Simulation summary

[r2SCAN+rVV10] B2 Ba3 S6 (C2/m, monoclinic): formation energy = -1.62 eV/atom
[r2SCAN+rVV10] Ba2 Pa1 Rb3 S6 (C2/m, monoclinic): formation energy = -1.99 eV/atom